| Formula | Symmetry | Case | Method | Remark | Result | measured |
|---|---|---|---|---|---|---|
| In₃Ga₃Al₂N₈ | Cm | +3% (100) biaxial strain | PBE0+D3(BJ)-ATM | - | calculated band gap 2.47 eV | - |
| ScAsSe2Te | - | sheet | DFT-HSE06 | - | calculated band gap 0.58 eV | - |
| Ni₃CuSnP₁₀ | R3m | - | DFT-PBE | - | mean atomic volume 16.9 Å³/atom | - |
| Ba₃ZrTi₂O₉ | P4/mmm | -3% (100) biaxial strain | rigid-ion Morse (force field) | - | mean atomic volume 13.1 Å³/atom | - |
| Sr₂SnPbO₆ | I4/m | - | DFT-PBEsol | - | mean atomic volume 14.0 Å³/atom | - |
| Mg₂SnPBr₃ | P4/mmm | - | DFT (LDA) | - | cell length a 5.561 Å; unit-cell parameter c 5.491 Å; ρ 4.283 g/cc; mean NN distance 2.750 Å | - |
| Sn3S2Se4 | - | sheet | DFT-r2SCAN | doubtful | electron affinity 5.13 eV | - |
| MoNbN2 | P-6m2 | - | PET-OMAD-S (machine-learned potential) | - | Hill-averaged shear modulus GH 159.0 GPa; Hill Young's modulus EH 409.1 GPa; C11 509.7 GPa; C12 228.8 GPa; C13 218.4 GPa; C33 525.1 GPa | - |
| GaBNP | P3m1 | - | PBE+D3(BJ) | - | cell length a 3.081 Å; unit-cell parameter c 13.53 Å; ρ 3.750 g/cc; mean NN distance 1.909 Å | - |
| TiMoSe₂S₂ | P-6m2 | -3% (0001) biaxial strain | DFT-PBE | - | density of states within about 0.2 eV of the Fermi energy 0.285 states/eV per atom | - |
| PbZrO₃ | Amm2 | - | GLLB-SC | - | calculated min. direct gap 5.052 eV | - |
| ordered NbAs₀.₅P₀.₅ | Imm2 | under uniaxial strain of +1% in the [100] direction | TPSS | doubtful | density of states within about 0.2 eV of the Fermi energy 0.174 states/eV per atom | - |
| In₄AlPSb₄ | P4mm | - | RPBE | - | calculated band gap 0.00 eV | - |
| W₂ZrTiN₄ | Cmmm | at a pressure of 2 GPa | DFT-PBEsol | - | mean atomic volume 10.1 Å³/atom | - |
| MoPF | P-6m2 | - | vdW-DF | - | ΔHf -0.69 eV per atom | - |
| PtSe₂ | - | two-dimensional (2D) nanosheet, uniaxial strain of +0.5% in the sheet plane, transverse to the shortest primitive vector | DFT-PBEsol | - | ionization potential (IP) 5.71 eV | - |
| Hf₅SnN₆ | C2/m | +1.2% (010) biaxial strain | DFT-PBEsol | - | density of states within about 0.4 eV of the Fermi energy 0.283 states/eV per atom; strain-induced change in total energy 4.536 meV atom⁻¹; average in-plane stress (σxx + σyy)/2 (tensile > 0) 4.997 GPa | - |
| SnSi5 | Imm2 | - | PET-OMAD-S (machine-learned potential) | - | Debye temperature from elastic wave velocities 412.9 K | - |
| Ge₂HfZrO₆ | P4mm | - | SevenNet-0 (machine-learned potential) | without LO-TO splitting | highest optical phonon frequency at Γ 790 1/cm | - |
| W₂Mo₂Se₇Te | P3m1 | -4.5% (0001) biaxial strain | PET-MAD-S 1.6+D3(BJ) (machine-learned potential) | - | mean atomic volume 19.8 Å³/atom | - |
| NaFeAs | P4/nmm | under uniaxial strain of +2% in the [001] direction | DFT (LDA) | doubtful | calculated band gap 0.00 eV | - |
| Li₂BiSbS₄ | Pmma | - | DFT-PBE | - | cell length a 5.589 Å; b-axis lattice constant 5.377 Å; unit-cell parameter c 11.22 Å; ρ 4.657 g/cc; mean NN distance 2.689 Å | - |
| CsLaTi₂O₆ | P4/mmm | - | SevenNet-0 (machine-learned potential) | - | ΔHf -2.96 eV per atom | - |
| Hf3Ta2Ga3 | P63/mcm | - | PET-OMat-S (machine-learned potential) | - | ΔHf -0.40 eV per atom | - |
| Pd₇Ga₃ | C2/m | -3% (001) biaxial strain | DFT-r2SCAN | - | longest Ga bond length in the first coordination shell 3.115 Å; strain perpendicular to the (001) plane 4.256 % | - |
| ordered Mg₀.₅Zn₀.₅F₂ | Cmmm | - | GW (G₀W₀@PBE) | - | calculated band gap 9.11 eV | - |
| SnCu | R-3m | - | DFT-PBEsol | - | density of states within about 0.2 eV of the Fermi energy 0.353 states/eV per atom | - |
| TaVCN | P3m1 | +4.5% biaxial strain in the (10-10) plane | DFT-PBEsol | - | density of states within about 0.2 eV of the Fermi energy 0.733 states/eV per atom; avg. Fermi velocity vF 2.629 10⁵ m/s; strain-induced change in total energy 81.52 meV atom⁻¹; average in-plane stress (σxx + σyy)/2 (tensile > 0) 27.22 GPa | - |
| InY₂AlN₄ | P3m1 | 40% unlike-species pairs, P3m1 ordering | DFT-PBEsol | - | mean atomic volume 15.4 Å³/atom | - |
| AlW2 | Fmmm | - | rev-vdW-DF2 | - | mean atomic volume 15.6 Å³/atom | - |
| ZrSSe | - | two-dimensional (2D) nanosheet | DFT-r2SCAN | - | average two-dimensional elastic modulus E2D 73.62 N/m | - |
| rutile GeO₂ | - | - | DFT-HSE06 | - | calculated min. direct gap 3.654 eV | band gap 4.68 eV (rutile) |